Simulation summary

At the PBE0-D3(BJ) level, gaseous [W(OH)5]2 (remark: a ground state's spin is unsure) shows a shortest W-O bond length (center to ligand) of 1.862 angstrom, a longest tungsten-oxygen distance from centre to ligand of 2.173 angstrom, an IAO atomic charge at the W centre of 1.89 e, a central-atom W charge from Bader charge analysis of 2.89 e and a separation of the two central atoms of 3.392 angstrom. At the PBE0-D3(BJ) level, gaseous W(OEt)5 shows a shortest W-O bond length (center to ligand) of 1.855 angstrom, a longest tungsten-oxygen distance from centre to ligand of 1.938 angstrom, an IAO atomic charge at the W centre of 1.81 e and a central-atom W charge from Bader charge analysis of 2.80 e. At the PBE0-D3(BJ) level, gaseous [WO2Cl2]2 shows a shortest W-O bond length (center to ligand) of 1.671 angstrom, a longest tungsten-oxygen distance from centre to ligand of 1.912 angstrom, a R(W-Cl), central atom-ligand of 2.271 angstrom, an IAO atomic charge at the W centre of 1.77 e, a central-atom W charge from Bader charge analysis of 2.87 e and a separation of the two central atoms of 2.995 angstrom. According to ωB97X-D3(BJ), gaseous WOCl4(OMe2) (name: tetrachloro(dimethyl ether)oxotungsten) has a length of the shortest bond between central W and ligand O of 1.662 angstrom, a longest W–O distance from the central atom to a ligand of 2.411 angstrom, a central atom–ligand distance d(W–Cl) of 2.300 angstrom, a minimum Cl-W-Cl angle of 88 degrees, a max. bond angle Cl-W-Cl of 163 degrees and a θ_min(Cl–W–O) of 81 degrees.